Ni7SbP2 in I4/mmm
functional: r²SCAN
calculated band gap: 0.0 eV

pyrochlore Tm$_2$Ti$_2$O$_7$
functional: HSE06
remark: 4f levels left out
calculated band gap: 4.4 eV

KNaCrO4 in P3m1
functional: HSE06
calculated band gap: 4.5 eV

Ca$_2$PdH$_6$ in I4/mmm
functional: HSE06
calculated band gap: 0.0 eV

rock-salt NaI
functional: GW (G0W0 from r2SCAN)
calculated band gap: 6.2 eV
experiment: band gap 5.8 eV

La$_2$Pd$_3$Ge$_4$Si in P-4m2
functional: HSE06
calculated band gap: 0.0 eV

Na$_4$FeAl$_3$O$_8$ in P1
functional: r2SCAN+U
calculated band gap: 3.7 eV

Cu$_6$InGe in P-6m2
functional: r²SCAN
calculated band gap: 0.0 eV

Si2PoSe3 in Cm
functional: HSE06
calculated band gap: 1.8 eV

KLiMnBr$_4$ in P2$_1$/m
functional: r2SCAN+U+rVV10
calculated band gap: 4.1 eV

K2LiGdCl6 in Fm-3m
functional: r2SCAN+rVV10
calculated band gap: 4.3 eV

NaCuThS3 in Cmcm
functional: HSE06
calculated band gap: 2.8 eV